Simulation summary

Q: What does DFT-r2SCAN give for NiAuIn₂ (#164)?
A: The formation enthalpy is -0.22 eV per atom.

Task: estimate the HSE06+D3 result for In₂SnBr₆ (#146).
Answer: formation enthalpy -0.76 eV per atom

Q: What does r2SCAN+rVV10 give for CaBi2Ta2O9 (Cmc21)?
A: The formation enthalpy is -2.66 eV per atom.

Task: estimate the DFT-r2SCAN result for Bi2OsO6 (C2/c).
Answer: formation enthalpy -1.24 eV per atom

Q: What does DFT-r2SCAN give for rock-salt ZnS (Fm-3m)?
A: The formation enthalpy is -0.67 eV per atom.
In the lab, ZnS (cubic, F-43m) shows a formation enthalpy of -205.2 kJ/mol, or -1.063 eV/atom (298 K).

Q: What does DFT-r2SCAN give for Bi₂ZnO₅ (#61)?
A: The formation enthalpy is -1.20 eV per atom.

Task: estimate the DFT-r2SCAN result for ZrRu3O8 (Immm).
Answer: formation enthalpy -1.74 eV per atom

Q: What does DFT-HSE06 give for spinel CdIn₂O₄?
A: The formation enthalpy is -1.50 eV per atom.